formula  space group  case  method  remark  result
Ni3Sn2Sb2  Cm  (010) surface, 10.1 Å film  MACE-MPA-0 (machine-learned potential)  -  E_surf 0.83 J m-2
LiAgGa2S4  I-4  Zn_Ag defect, 1 in 4  r²SCAN  -  ΔE_sub 0.73 eV
SrMgCu2Ga2  C2/m  Ca substituting for Mg, 1 in 4  SevenNet-0 (machine-learned potential)  -  ΔE_sub 0.13 eV
Y6GeP2Se3  P-1  V_Se^{0} defect (site 2 of 2), 36-atom cell, from the pure elements  PBEsol  doubtful: it relaxed to a cell whose proportions differ from the given one's by over 8%  defect formation enthalpy ΔHf 4.25 eV
MnPd4Cu4  I4/mmm  (110) surface, 11.1 Å film  HSE06  -  calculated band-gap energy 0.00 eV
tetragonal NaAlH4  -  V_H^{0} defect, 60-atom cell  r²SCAN  -  mean radial displacement of the defect's first coordination shell (positive outward) -0.052 angstrom; largest displacement of a host atom 0.086 angstrom
ordered WS0.5Se1.5  Imm2  I_Se defect (site 2 of 3), 16.7% I  HSE06+D3(BJ)  -  calculated widest gap in the density of states around EF 0.783 eV; calculated HOMO-LUMO energy gap ΔEHL 0.000 eV
Sc2In3AlN6  P31m  -  SCAN  -  median optical excitation energy 6.157 eV
Nb5Mn  P4/mmm  V_Mn^{0} defect, 24-atom cell, Nb-rich  r2SCAN+SOC  doubtful: it includes the strain energy of another functional's geometry  defect formation enthalpy ΔHf 2.31 eV
Gd2GeO5  P21/c  W_Ge defect, 1 in 4  OFR2  doubtful  net magnetic moment of the simulation cell (spin only) 54 Bohr magnetons; largest local magnetic moment (spin contribution) 6.647 Bohr magnetons
Cd2Zn2SSe3  Amm2  Te_Se defect (site 2 of 2), 1 in 12  DD-r2SCANH  -  calculated widest gap in the density of states around EF 2.144 eV; calculated HOMO-LUMO energy gap ΔEHL 2.144 eV
Ba2N2F  C2/c  (010) surface, 8.2 Å film  PBEsol  -  IP 1.39 eV
CoPt9Sn2  P4/mmm  Zn_Sn defect, 1 in 4  PBEsol  not the ground state  mean density of states in a window of roughly ±0.4 eV centred on EF 0.861 states/eV per atom; spin polarisation near the Fermi level -23.94 %; net magnetic moment of the simulation cell (spin only) 7.271 Bohr magnetons; largest local magnetic moment (spin contribution) 2.211 Bohr magnetons
WCr3  Fm-3m  V_Cr^{0} defect (next to 8 Cr), 32-atom cell, W-rich  PBEsol  doubtful  defect formation enthalpy ΔHf 3.41 eV
InGa2N2As  Imm2  (010) surface, 3.6 Å film  vdW-DF3-opt2  -  mean density of states in a window of roughly ±0.2 eV centred on EF 0.108 states/eV per atom
Sc6Te2Se  C2/m  neutral Sc vacancy (next to 2 Se), 27-atom cell  rev-vdW-DF2  -  mean density of states in a window of roughly ±0.4 eV centred on EF 0.925 states/eV per atom
Fr2LiInCl6  Fm-3m  V_Li^{0} defect, 40-atom cell  DD-r2SCANH  -  calculated widest gap in the density of states around EF 4.855 eV; largest local magnetic moment (spin contribution) 0.072 Bohr magnetons
MoN  P3m1  Sb_Mo defect, 1 in 18  r2SCAN+SOC  -  ΔE_sub 4.26 eV
HfZrSn2S8  -  (100)-cut slab, about 12 Å thick, with Te for the outermost S  HISS  -  conduction band minimum below the vacuum level 5.06 eV
CaMn2As2  P-3m1  Bi_As defect, 1 in 12  PBEsol  -  mean density of states in a window of roughly ±0.4 eV centred on EF 0.487 states/eV per atom; net magnetic moment of the simulation cell (spin only) 0.059 Bohr magnetons; largest local magnetic moment (spin contribution) 3.541 Bohr magnetons
Cs8In4SeCl19  I4/mmm  -  TASK  -  largest local magnetic moment (spin contribution) 0.533 Bohr magnetons
Mg3Y2Sc  P4/mmm  (110) surface, 5.2 Å film  r²SCAN  -  mean density of states in a window of roughly ±0.2 eV centred on EF 1.220 states/eV per atom
In5AlAs4Sb2  P3m1  V_In^{0} defect (site 2 of 5), 36-atom cell  r2SCAN+D4  doubtful: the moment doesn't fit the electron count, so bands are partly filled on this k-mesh  net magnetic moment of the simulation cell (spin only) 1.889 Bohr magnetons; largest local magnetic moment (spin contribution) 0.272 Bohr magnetons
HfTe3  P21/m  -  rVV10  -  heat of formation -0.56 eV atom⁻¹